First-principles data

* quartz (SiO2) in P3_221, No. 154, pair made of substitutional Sn on the Si site and substitutional S on the O site, charge +3, spin 1/2, about C1 symmetry, nucleus: O with 2 Si at 1.59 to 1.63 Å, 3.91 Å from the atom with the most spin: PBEsol on HSE06 geometries a_iso(¹⁷O) -1.91 MHz, axial component of the ¹⁷O hyperfine tensor, (A∥ − A_iso)/2 -1.06 MHz, ¹⁷O quadrupolar coupling constant CQ -5.17 MHz, net spin within the atom's Voronoi cell 0.006 electrons
* a free-standing (100) film of 6 cation layers cut from α-PbO2-type (Pbcn) TiO2, indexed on a 4.5 × 5.5 × 4.9 Å cell, with 1 HF taken up on each face per 27 Å² cell: r2SCAN+rVV10 (remark: not checked against measurements) ⟨M–OH⟩ bond length for surface OH shared by 2 metal centers 1.99 Å, average Bader charge of surface OH bonded to 2 cations -0.57 e
* elementary step Al(CH3)2Cl* → Al(CH3)2* + Cl* on CoAl(110) (Al/Co termination) precovered with 6.6 Cl nm⁻², 0.91 nm² of surface per periodic cell: harmonic transition-state theory on rev-vdW-DF2 (remark: this method missed its lab check on clean surfaces' barriers; the program warned about an electronic state; the layer rearranges into a higher form than its reference, and a lower one may exist; any barrier to entering the layer is left out; no saddle, and the path may rise further; may be too fast, as any rise to the separated fragments isn't counted) log10(sr) at 300 °C, with sr the reactive sticking coefficient without blocking by the layer -7.8
* zinc-blende InP in F-43m, P on In's site, net spin 0 μB at charge +2 and 1 μB at charge +1: HISS + one-dimensional multiphonon theory with HSE06 coupling (remark: such values missed their lab check badly, and real capture can be far faster) direct non-radiative multiphonon capture cross-section for holes at 300 K, defect initially in charge state +1 5.6e-17 cm²
* zinc-blende SiC, pair made of substitutional Al on the Si site and substitutional Al on the Si site, lowest-energy configuration for each charge state: DFT-HSE06 (remark: the pair may not be bound; not checked against measurements) relaxation volume for q = -2, EF at the VBM 7.9 Å³, ΔV_rel (q = -2, EF = EC) 8.8 Å³, min. slope of formation energy vs. (001) biaxial tensile strain across orientational variants of the defect, q = -2, EF = VBM -157 meV/%, maximum dE_f/dε over defect orientations for biaxial tensile strain in the (001) plane, q = -2, EF at the VBM -144 meV/%, dE_f/dε for uniaxial stress ∥ [110] (ε > 0 in tension, q = -2, EF = E_VBM, min. over orientations) -83 meV/%, maximum strain derivative of the defect formation energy over orientations, uniaxial tension along [110], charge state -2, Fermi level at the VBM -72 meV/%
* Al2Ti in Cmmm, No. 65, reconfigured defect derived from C substituting for Al, starting from the Al 2b Wyckoff position, axes set with a < b: DFT-r2SCAN (remark: a host atom left its site as it relaxed) relaxation volume V_rel calculated with a supercell of 216 lattice sites 4.2 Å³, distance from the point-defect atom to the closest aluminum atom 2.04 Å, displacement of the C defect atom from its original site 2.01 Å, Bader charge on the C point-defect atom -2.69 e
* alpha-Al2O3, substitutional Be on the Al site, charge +2, spin 3/2, about C3 symmetry, nucleus: Al with 6 O at 1.83 to 2.00 Å, 1.9 Å from the atom with the most spin, mean of 3 alike: r2SCAN on HSE06 geometries (remark: the isotropic part lacks core polarization) ²⁷Al Fermi contact coupling A_iso -7.57 MHz, ²⁷Al anisotropic hyperfine constant b (A∥ = a + 2b) 0.39 MHz
* near-interface V_Si in the Si(001)/SiO2 system, interface model 3, 2.1 Å deep on the Si side of interface 1, 4 Si bonds at the site: HISS (remark: one site in one model; the defect moves or rebonds away from this site; includes a wider rearrangement of the stack; its rebonding leaves an atom further out short of a bond; the same calculation in HSE06 missed its lab check) thermodynamic charge-state transition energy (+1/0) from the top of the silicon valence band 0.77 eV, thermodynamic charge-state transition energy (0/-1) from the top of the silicon valence band 0.89 eV